{"formula": "MoF6* → MoF5* + F* on Mo(110) precovered with 7.1 F/nm²", "case": "1.12 nm² surface supercell", "xc": "harmonic transition-state theory on rev-vdW-DF2", "remark": "this method missed its lab check on clean surfaces' barriers; the layer rearranges into a higher form than its reference, and a lower one may exist; no saddle, as the path falls straight to the products; further bonds break past the saddle", "log10 of the probability of reaction per impinging gas molecule at 300 °C, provided the layer does not block it": 0.0}